We ran optB86b-vdW on a (110)-oriented surface of tetragonal V3PdCu (space group No. 107) (8.5 Å film) (remark: doubtful: it includes the strain energy of another functional's geometry) and found that its specific surface energy is 2.38 J/m².
We ran HSE12s on a (10-10)-oriented surface of hexagonal MgYAl (space group No. 189) (12.6 Å film) (remark: doubtful: it includes the strain energy of another functional's geometry) and found that its specific surface energy is 1.44 J/m².
We ran HSE06 on the (100) surface of Pb5CdS6 (space group C2/m) (10.1 Å film) and found that its specific surface energy is 0.38 J/m².
We ran GAM on a (11-20)-oriented surface of rhombohedral KLuO2 (space group No. 166) (10.1 Å film) (remark: doubtful: it includes the strain energy of another functional's geometry) and found that its specific surface energy is 1.10 J/m².
We ran HISS on a (001)-oriented surface of orthorhombic HfPdAu2 (space group No. 59) (15.0 Å film) (remark: doubtful: it includes the strain energy of another functional's geometry) and found that its specific surface energy is 1.52 J/m².
We ran LDA on a (100)-oriented surface of tetragonal BaZn2AsSb (space group No. 129) (9.7 Å film) and found that its specific surface energy is 0.62 J/m².
When the (110) surface of TaNbWMo (space group F-43m) (4.5 Å film) is calculated with rMS-RPBEl (remark: doubtful: it includes the strain energy of another functional's geometry), the specific surface energy is 2.87 J/m².
We ran r2SCAN+SOC on a (101)-oriented surface of tetragonal IrAuSn4 (space group No. 123) (11.3 Å film) (remark: doubtful: it includes the strain energy of another functional's geometry) and found that its specific surface energy is 0.53 J/m².
When a (11-20)-oriented surface of trigonal HfZrAsP (space group No. 164) (7.4 Å film) is calculated with r²SCAN, the specific surface energy is 1.74 J/m².
We ran PET-OMat-S (machine-learned potential) on a (010)-oriented surface of monoclinic Sr6GeN2 (space group No. 12) (10.5 Å film) and found that its specific surface energy is 0.27 J/m².
We ran HSE12s on the (001) surface of Rh4Ni (space group I4/mmm) (18.2 Å film) (remark: doubtful: it includes the strain energy of another functional's geometry) and found that its specific surface energy is 2.80 J/m².
When a (010)-oriented surface of monoclinic Ge3SiC4 (space group No. 8) (16.3 Å film) is calculated with mBEEF (remark: doubtful: it includes the strain energy of another functional's geometry), the specific surface energy is 0.93 J/m².